Computed values

Calculations on a Zn atom (bonded to 5 O at 1.93 to 2.14 Å) in low-density a-InGaZnO4 (ρ = 5.53 g/cm³) (quenched, defect-free, sample ID 6) with LAK on r2SCAN geometries (remark: such values missed their lab check; a learned potential made the glass) yield a quadrupole coupling C_Q of ⁶⁷Zn of 17.7 MHz.

Calculations on the reaction O-[C6H15Si]* + Ru(EtCp)2 → O-Ru(EtCp)* + [C6H15Si]EtCp (Ru(EtCp)2 = bis(ethylcyclopentadienyl)ruthenium) at a full inhibitor layer of butyl(dimethylamino)dimethylsilane (bound by SiMe2(nBu)(NMe2) + H* → SiC6H15* + C2H7N; 0.7 per nm²) on methylated amorphous SiO2 (a model of SiOCH), with 2.8 Si-CH3 and 1.4 OH per nm² (1.45 nm² cell) with optB88-vdW//r2SCAN+rVV10 (remark: not checked against measurements; a higher saddle may lie on the way; from a constrained structure, not a true saddle; one patch of a glass that a learned potential made; the slab may have a lower form) yield a transition-state energy (relative to the separated reactants) of 2.80 eV and an activation barrier (from the adsorbed state) of 3.69 eV.

Calculations on an O atom (neighbours Ga at 1.87 Å (which has 4 O), Zn at 1.93 Å (4 O), In at 2.06 Å (3 O); 3.46 Å from the defect) at an O vacancy (charge +1; the missing O was bonded to 1 In, 1 Ga and 2 Zn; nearest metals In at 1.8 Å, Zn at 2.4 Å, Zn at 2.4 Å, Ga at 2.7 Å and Zn at 3.4 Å) in In-Ga-Zn oxide (amorphous, 1:1:2 metal atomic ratio) with HSE06 on r2SCAN geometries (remark: a learned potential made the glass; this form is never the stable one in HSE06) yield a net s spin on the atom (in its PAW sphere) of 0.004 electrons and a net p spin on the atom (in its PAW sphere) of 0.061 electrons.

With r2SCAN + SOC + a Boltzmann size-effect model, we obtain for L12 NbRh3 (single-crystalline, specularity parameter p = 0, average over crystal orientations) (remark: not checked against measurements; its bulk resistivity comes from a calculation that missed its lab check) a thin-film resistivity at 295 K (5 nm thick) of 17.9 μΩ cm, a thin-film resistivity at 295 K (10 nm thick) of 13.5 μΩ cm, a thin-film resistivity at 295 K (20 nm thick) of 11.1 μΩ cm and a thin-film resistivity at 295 K (50 nm thick) of 9.53 μΩ cm.

With RPBE//r2SCAN+rVV10, we obtain for the etch step (*Ge)2(*GeH)GeF + HCl(g) → (*Ge)(*GeH)GeClF + *GeH (HCl breaking the Ge-Ge back bond) on (2×1)-reconstructed Ge(100) surface with each dimer atom capped by a single H (lateral cell size: 1.28 nm²) (remark: r2SCAN+rVV10 missed its lab check on barriers) an activation barrier (from the adsorbed state) of 1.69 eV, a transition-state energy (relative to the separated reactants) of 1.73 eV, a reverse barrier of 1.37 eV and an overall barrier (largest rise from any state to a later one) of 1.73 eV.

Calculations on an extra K atom in amorphous Ta4N5 (relaxed from the largest voids, mean over sites) with RPBE on r2SCAN geometries (remark: the same calculation in r2SCAN missed its lab check; a learned potential made the glass; single hops understate the barrier to diffusion) yield a barrier of the easiest single hop of 3.45 eV and a solution energy at the easiest hop's saddle (against bulk K) of 4.89 eV.

With ωB97M(2) with measured sublimation enthalpies and rev-vdW-DF2's formation energy of the solid, we obtain for the reaction Al(CH3CH(CH2)CH3)3(g) + Ni(PF3)4(g) → NiAl(s) + 3 CH3C(CH2)CH3(g) + 4 PF3(g) + 3/2 H2(g) (remark: the same calculation in ωB97M-V missed its lab check) a reaction enthalpy at 298 K of 4.48 eV.

With DFT (PBEsol), we obtain for one adsorbed cobalt atom at a step with a triangular microfacet (B type) on the (111) surface of rhodium (remark: the same calculation in r2SCAN+rVV10 missed its lab check on metal adatoms) an adsorption energy at the step's foot, from the free atom (negative if bound) of -5.186 eV.

With HSE06-D3(BJ)//r2SCAN+rVV10, we obtain for the reaction C2H4(g) → C2H4* (addition to dangling bonds; one C atom bonds to each site) at two neighbouring top atoms (bare Si and bare Si) on otherwise H-covered 4H-SiC(0001) (0.98 nm² cell) (remark: not checked against measurements; its electronic state is in doubt) a reaction energy (from the separated reactants to the product) of -4.16 eV.

Calculations on the reaction Co(acac)* → Co* + acac* on Si-terminated CoSi2(111) (acac: acetylacetonate) with harmonic transition-state theory on RPBE//rev-vdW-DF2 (remark: the barrier may be too low, as DFT didn't follow the whole path) yield a log10 of the forward rate constant in s⁻¹ (200 °C) of 10.4, a log10 of the forward rate constant in s⁻¹ (300 °C) of 11.0, a log10 of the forward rate constant in s⁻¹ (400 °C) of 11.5 and a log10 of the backward rate constant in s⁻¹ (300 °C, per site at unit coverages) of 8.2.

Calculations on Br⁻ formation from gaseous TeO2Br by electron-induced ion-pair dissociation, leaving TeO2⁺ with B2GP-PLYP-D3(BJ)//ωB97X-D3(BJ) (remark: not checked against measurements) yield a thermochemical threshold energy at 0 K of 8.17 eV.

Calculations on the gas-phase dissociation CoCl2(OH)⁺ (rearranged) → CoCl(OH)⁺ + Cl with ωB97M-V//ωB97X-D3(BJ) (remark: not checked against measurements; unsure, as CCSD(T) disagrees) yield a dissociation energy at 0 K of 1.66 eV.